Computed values

According to DFT (r2SCAN), Zn$_3$In$_2$O$_4$ (P$\bar{3}$m1, no. 164) has a formation energy of -1.4 eV/atom.
According to r²SCAN+rVV10, CsNaPdTe$_2$ (Cmc2$_1$, no. 36) has a formation energy of -0.8 eV/atom.
At the HSEsol level, Cs$_2$AgRhCl$_6$ (Fm$\bar{3}$m, no. 225) shows a formation energy of -1.4 eV/atom.
At the DFT (r2SCAN) level, GaRuO3 (R32) shows a formation energy of -1.5 eV/atom.
At the DFT (r2SCAN) level, MnIr2B (P-6m2) shows a formation energy of -0.3 eV/atom.
According to DFT (r2SCAN), LiHgPb$_2$ (P4/mmm, no. 123) has a formation energy of -0.1 eV/atom.
At the r²SCAN+U+rVV10 level, MgCrC$_2$O$_6$ (P$\bar{1}$, no. 2) shows a formation energy of -1.9 eV/atom.
At the DFT (r2SCAN) level, Ti$_3$Ta$_3$Mn$_6$Ge$_5$Si (P$\bar{6}$2m, no. 189) shows a formation energy of -0.5 eV/atom.
At the DFT (r2SCAN) level, CoNi$_6$Ga (P4/mmm, no. 123) shows a formation energy of -0.1 eV/atom.
At the DFT (r2SCAN) level, Mn$_2$GaSi (I4/mmm, no. 139) shows a formation energy of -0.2 eV/atom.
At the DFT (r2SCAN) level, CsLiF$_2$ (I4/mcm, no. 140) shows a formation energy of -2.8 eV/atom.
According to DFT (r2SCAN), Rb$_6$MgSi$_8$ (Pa$\bar{3}$, no. 205) has a formation energy of -0.1 eV/atom.
According to DFT (r2SCAN), Ti$_{11}$CrGa$_6$ (P$\bar{6}$2m, no. 189) has a formation energy of -0.3 eV/atom.
According to hybrid DFT (HSE06), NaSrBiO4 (P4122) has a formation energy of -1.6 eV/atom.
According to r²SCAN+rVV10, PtGa2SiS6 (P-4) has a formation energy of -0.7 eV/atom.
At the DFT (r2SCAN) level, LaPtNbO6 (P21/c) shows a formation energy of -2.4 eV/atom.
According to DFT (r2SCAN), Fe$_2$PdAg (P4/mmm, no. 123) has a formation energy of 0.0 eV/atom.
At the DFT (r2SCAN) level, Sr5Ru3 (I4/mcm) shows a formation energy of 0.4 eV/atom.
According to DFT (r2SCAN), MnCoAs (F$\bar{4}$3m, no. 216) has a formation energy of -0.2 eV/atom.
At the r²SCAN+U level, Ga$_2$CrO$_5$ (P6$_3$/mmc, no. 194) shows a formation energy of -1.9 eV/atom.
At the DFT (r2SCAN) level, Ag$_2$Al (Immm, no. 71) (spin polarization neglected) shows a formation energy of 0.0 eV/atom.
According to DFT (r2SCAN), YGaMoO$_6$ (P$\bar{6}$c2, no. 188) has a formation energy of -2.6 eV/atom.
According to DFT (r2SCAN), CuHf$_2$O$_5$ (Pc, no. 7) has a formation energy of -3.0 eV/atom.
According to hybrid DFT (HSE06), Cs$_2$Fe$_2$HfO$_3$(PO$_4$)$_2$ (R32, no. 155) has a formation energy of -2.4 eV/atom.